According to DFT (r2SCAN), a C_O-Zn_In pair in c-In2O3 (charge +3, on the In site with 6 O at 2.13 to 2.23 Å) (remark: such values missed their lab check) has an O 1s XPS binding energy shift from the pristine host (initial-state approximation, one atom 2.2 Å away from the defect center) of 2.79 eV, a mean O 1s BE shift vs. defect-free bulk in the initial-state approximation (2 atoms 2.3 Å from the defect centre, lower-valued of 2 groups at this distance) of 1.42 eV, an initial-state chemical shift of the oxygen 1s binding energy, referenced to the perfect lattice, for the atom with the higher value of 2 distinct kinds lying 2.3 Å from the centre of the defect of 2.72 eV, an O 1s XPS binding energy shift from the pristine host (initial-state approximation, one atom 2.9 Å away from the defect center) of 0.83 eV, an initial-state ΔE_B(O 1s), defective minus perfect crystal, for a single atom 3.3 Å from the defect centre (lower signed value of 2 site types there) of 1.24 eV and an initial-state chemical shift of the oxygen 1s binding energy, referenced to the perfect lattice, for the atom with the higher value of 2 distinct kinds lying 3.3 Å from the centre of the defect of 1.38 eV.

According to DFT (r2SCAN), Sr on Hf's site next to a vacancy of O in HfZrO4 (Pc) (polar orthorhombic phase, Hf and Zr in alternate (001) planes, charge -2, on the O site with 2 Hf at 2.04 to 2.13 Å and 1 Zr at 2.17 Å) (remark: such values missed their lab check) has an O 1s XPS binding energy shift from the pristine host (initial-state approximation, one atom 2.4 Å away from the defect center) of -0.69 eV, an O 1s XPS binding energy shift from the pristine host (initial-state approximation, one atom 2.6 Å away from the defect center) of -0.56 eV, an initial-state ΔE_B(O 1s), defective minus perfect crystal, for a single atom 2.7 Å from the defect centre (lower signed value of 2 site types there) of -0.66 eV, an initial-state chemical shift of the oxygen 1s binding energy, referenced to the perfect lattice, for the atom with the higher value of 2 distinct kinds lying 2.7 Å from the centre of the defect of -0.10 eV, an O 1s XPS binding energy shift from the pristine host (initial-state approximation, one atom 2.9 Å away from the defect center) of -0.70 eV and an O 1s XPS binding energy shift from the pristine host (initial-state approximation, one atom 3.0 Å away from the defect center) of -0.06 eV.

According to DFT (r2SCAN), a Ge_Zr-Nb_Zr pair in baddeleyite (ZrO2) (charge -1) (remark: such values missed their lab check) has an initial-state chemical shift of the oxygen 1s binding energy, referenced to the perfect lattice, for the atom with the higher value of 2 distinct kinds lying 3.0 Å from the centre of the defect of -0.09 eV, an O 1s XPS binding energy shift from the pristine host (initial-state approximation, one atom 3.1 Å away from the defect center) of 0.49 eV, an O 1s XPS binding energy shift from the pristine host (initial-state approximation, one atom 3.3 Å away from the defect center) of -0.65 eV, an O 1s XPS binding energy shift from the pristine host (initial-state approximation, one atom 3.8 Å away from the defect center) of 0.15 eV, an initial-state ΔE_B(O 1s), defective minus perfect crystal, for a single atom 3.9 Å from the defect centre (lower signed value of 2 site types there) of -0.17 eV and an initial-state chemical shift of the oxygen 1s binding energy, referenced to the perfect lattice, for the atom with the higher value of 2 distinct kinds lying 3.9 Å from the centre of the defect of 0.23 eV.

At the DFT (r2SCAN) level, Ba on Hf's site next to Ba on Hf's site in monoclinic HfO2 (P21/c) (charge 0, on the O site with 3 Hf at 2.04 to 2.14 Å) (remark: such values missed their lab check) shows a mean initial-state O 1s binding energy shift of 2 atoms at 2.1 Å from the defect centre, relative to the pristine crystal of 2.29 eV, a mean initial-state O 1s binding energy shift of 2 atoms at 2.7 Å from the defect centre, relative to the pristine crystal of -0.75 eV, a mean initial-state O 1s binding energy shift of 2 atoms at 3.3 Å from the defect centre, relative to the pristine crystal of 2.15 eV, a mean initial-state O 1s binding energy shift of 2 atoms at 3.7 Å from the defect centre, relative to the pristine crystal of -0.37 eV, a mean initial-state O 1s binding energy shift of 2 atoms at 4.4 Å from the defect centre, relative to the pristine crystal of -0.08 eV and a mean initial-state O 1s binding energy shift of 2 atoms at 5.7 Å from the defect centre, relative to the pristine crystal of 0.63 eV.